DFT results

With transition-state theory on r2SCAN+rVV10, we obtain for the reaction Ru(C6H6)(chd) → C12H13Ru* + H* (by C-H scission; Ru(C6H6)(chd) = (benzene)(1,3-cyclohexadiene)ruthenium) at a full inhibitor layer of aniline (bound by aniline → C6H6N* + ½ H2; 5.4 per nm²), less one molecule per cell, on Cu (111), bare (in-plane cell area 1.48 nm², pressure of the gas 10 Pa) (remark: not checked against measurements; a higher saddle may lie on the way; a surface atom is drawn up, over an unknown barrier; an unconfirmed saddle; with estimated vibrations) a log10 of the reverse rate constant in s⁻¹ at 250 °C of 8.3. Calculations on the reaction [C2H5S2]* + Ru(tmm)(CO)3 → [C2H5S2]Ru(tmm)(CO)2* + CO (Ru(tmm)(CO)3 = tricarbonyl(trimethylenemethane)ruthenium) at a full inhibitor layer of 1,2-ethanedithiol (bound by ethanedithiol → C2H5S2* + ½ H2; 3.4 per nm²), less one molecule per cell, on bare TiN(100) (1.78 nm² cell, gas at 10 Pa) with transition-state theory on rev-vdW-DF2//r2SCAN+rVV10 (remark: not checked against measurements; a higher saddle may lie on the way; an unconfirmed saddle; other bonds change too; the reference layer relaxed to a lower form; with estimated vibrations) yield a log10 of the reverse rate constant in s⁻¹ at 250 °C of 3.8. Calculations on the reaction C12H28NSi* → CH2* + C11H26NSi* at a full inhibitor layer of (dimethylamino)dimethyl(octyl)silane (bound by SiMe2(nOct)(NMe2) → SiC12H28N* + ½ H2; 2.6 per nm²) on Mo (110), bare (1.54 nm² periodic slab model) with transition-state theory on r2SCAN+rVV10 (remark: this method missed its lab check on layers' densities and losses; an unconfirmed saddle; the products may lie far above their lowest places; with estimated vibrations) yield a log10 of the reverse rate constant in s⁻¹ at 250 °C of 6.7. Calculations on the reaction Mo(C6H6)2 → C12H11Mo* + H* (by C-H scission) at a full inhibitor layer of aniline (bound by aniline → C6H6N* + ½ H2; 2.7 per nm²), less one molecule per cell, on bare W(110) (1.48 nm² cell, gas at 10 Pa) with transition-state theory on rev-vdW-DF2//r2SCAN+rVV10 (remark: not checked against measurements; a spectator ligand has slipped on or left its metal; an unconfirmed saddle; other bonds change too; with estimated vibrations) yield a log10 of the reverse rate constant in s⁻¹ at 250 °C of 3.9. With transition-state theory on rev-vdW-DF2//r2SCAN+rVV10, we obtain for the reaction Hf(NMe2)4 → C8H23HfN4* + H* (by C-H scission; Hf(NMe2)4 = tetrakis(dimethylamido)hafnium) at a full inhibitor layer of CF3C2H4SH (bound by CF3C2H4SH → C3H4SF3* + ½ H2; 5.7 per nm²), less one molecule per cell, on Ru (0001), bare (in-plane cell area 1.57 nm², pressure of the gas 10 Pa) (remark: not checked against measurements; a product has no bond to the surface, and might desorb; an unconfirmed saddle; the reference layer relaxed to a lower form; with estimated vibrations) a log10 of the reverse rate constant in s⁻¹ at 250 °C of 1.1. With transition-state theory on optB88-vdW//r2SCAN+rVV10, we obtain for the reaction Ru(tmm)(CO)3 → RuC7H6O3* (in which the surface's O-H bond parts; Ru(tmm)(CO)3 = tricarbonyl(trimethylenemethane)ruthenium) at a full inhibitor layer of (dimethylamino)trimethylsilane (bound by SiMe3(NMe2) + H* → SiC3H9* + C2H7N; 3.1 per nm²) on OH-terminated monoclinic HfO2(-111) (2.3 terminal and 2.3 bridging OH nm⁻²) (in-plane cell area 1.31 nm², pressure of the gas 10 Pa) (remark: not checked against measurements; a higher saddle may lie on the way; other bonds change too; with estimated vibrations) a log10 of the reverse rate constant in s⁻¹ at 250 °C of 10.3.